Simulation summary

LDA gives hexagonal La<sub>2</sub>O<sub>2</sub>S (P-3m1) (under biaxial strain of +4.5% in the (0001) plane, other dimensions fixed) (remark: without LO-TO splitting) a highest phonon wavenumber at q = 0 (without LO–TO splitting) of 418 cm^-1.

r2SCAN predicts that IrRh<sub>4</sub> (R-3m) has a volume of 13.8 Å3/atom.

vdW-DF2 gives FGaS (P3m1) (under an applied pressure of 0.5 GPa) a m<sub>h</sub>* (harmonic average over directions) of 1.753 m0.

PBEsol predicts that Cu<sub>4</sub>Pd<sub>8</sub>Sc<sub>3</sub>Y (Immm) (under uniaxial strain of -0.75% in the [001] direction) has a calculated band gap E<sub>g</sub> of 0.00 eV.

HSE06 gives Ge<sub>4</sub>Pt<sub>3</sub>Si (Pm) a formation energy per atom of -0.33 eV per atom.

r2SCAN gives CH2ClI (Pna21) (-0.5% biaxial strain in the (001) plane) an electron effective mass m* of 1.35 m0.

PBEsol gives tetragonal Al3 Co1 Pt1 Ru1 (P4mm) (biaxially strained by +3% in the (001) plane) a lattice parameter a of 3.077 Å, a unit cell dimension c of 8.505 Å, a ρ of 8.992 g/cm^3, a mean nearest-neighbour distance of 2.565 Å, a d<sub>min</sub>(Co–first shell) of 2.521 Å and a first-shell Co bond distance (max.) of 3.077 Å.

HSE06 predicts that Sc2Pd2Pb (P4/mbm) (-3% biaxial strain in the (110) plane) (remark: doubtful) has a density of states within about 0.2 eV of the Fermi energy of 0.307 states/eV per atom.

PBEsol gives Zn8SeTe7 (Pmm2) an electron effective mass m* of 0.09 m0.

GW (G₀W₀@HSE06) gives Li3LaAs2 (P-3m1) a calculated minimum vertical band gap of 1.505 eV and a median ħω of optical transitions of 4.008 eV.

r2SCAN gives O<sub>10</sub>Sr<sub>4</sub>Ti<sub>3</sub> (I4/mmm) (under an applied pressure of 9 GPa) a calculated minimum vertical band gap of 2.686 eV.

SCAN0 predicts that CO (Pnma) (at 0.5 GPa) has a calculated minimum vertical band gap of 8.578 eV.